When the band of the rock of CH3 bonded to N (mixed with the antisymmetric N-C stretch of CH3 bonded to N; the 4th highest in wavenumber of 4 such; one mode per cell) at the reacting site before the step O-H* + O-SiMe2(NMe2)* → (O)2SiMe2* + HNMe2 (earlier: SiMe2(NMe2)2 binds at O-H and loses NMe2 as HNMe2) on amorphous SiO2 with 4.1 OH per nm² (1.5 nm² cell) is calculated with r2SCAN+rVV10 (remark: such values missed their lab check in r2SCAN+rVV10; one small patch, and a learned potential made the glass), the harmonic wavenumber is 1072 cm-1. When a surface Zn atom (bonded to 3 O, and to Cl of the adsorbate; 1.5 Å below the adsorbate-free surface's top heavy atom) beside intact adsorbed Cl2 on bare amorphous InGaZnO$_{4}$ substrate (surface concentration Γ = 0.86 nm⁻²) is calculated with r2SCAN+rVV10 (remark: one small patch, and a learned potential made the glass; partly dissociated, with a bond stretched by over 18%; at best metastable, as a reacted form is lower), the min. Zn-O bond distance is 1.90 Å, the d$_{max}$(Zn–O) is 2.03 Å and the surface–adsorbate Zn–Cl bond length is 2.40 Å.